When AlCr2VS6 (R3) is calculated with DFT-r2SCAN, the enthalpy of formation is -1.1 eV per atom.

We ran DFT-r2SCAN on triclinic Hf3TaMn8 (P1, triclinic) and found that its enthalpy of formation is -0.1 eV per atom.

We ran r2SCAN+rVV10 on monoclinic Pb2CuO2BrCl (Cm, monoclinic) and found that its enthalpy of formation is -1.1 eV per atom.

We ran DFT-r2SCAN on tetragonal ZrTaSi (I4/mmm, tetragonal) and found that its enthalpy of formation is -0.8 eV per atom.

We ran r2SCAN+rVV10 on monoclinic Cs2Hg2UCl6 (C2/m, monoclinic) and found that its enthalpy of formation is -1.8 eV per atom.

We ran DFT-r2SCAN on monoclinic Sr3Au3Al (C2/m, monoclinic) and found that its enthalpy of formation is -0.7 eV per atom.

When monoclinic La4Sb2PTe (P2/m, monoclinic) is calculated with r2SCAN+rVV10, the enthalpy of formation is -1.7 eV per atom.

When monoclinic Nd5Cu5O13 (P2/m, monoclinic) is calculated with DFT-r2SCAN, the enthalpy of formation is -2.3 eV per atom.

We ran r2SCAN+rVV10 on tetragonal LuOAt (P4/nmm, tetragonal) and found that its enthalpy of formation is -2.8 eV per atom.

We ran r2SCAN+rVV10 on trigonal Mg2Al2Po5 (P-3m1, trigonal) and found that its enthalpy of formation is -0.4 eV per atom.

When orthorhombic FePd5Cu2 (Fmm2, orthorhombic) is calculated with DFT-r2SCAN, the enthalpy of formation is -0.1 eV per atom.

When tetragonal NaBr2F8 (I422, tetragonal) is calculated with DFT-r2SCAN, the enthalpy of formation is -1.3 eV per atom.

We ran DFT-r2SCAN on NaLaTe2O8 (I-4) and found that its enthalpy of formation is -1.8 eV per atom.

We ran r2SCAN+U on NbV3(PO4)6 (P1) and found that its enthalpy of formation is -2.5 eV per atom.

When La5SbS4 (Immm) is calculated with r2SCAN+rVV10, the enthalpy of formation is -2.2 eV per atom.

When orthorhombic RbOH·H2O (Cmc21, orthorhombic) is calculated with DFT-r2SCAN, the enthalpy of formation is -1.3 eV per atom. In experiments on RbOH(H2O) (phase not stated), the formation enthalpy is -178.98 kcal/mol (single crystal, 298 K).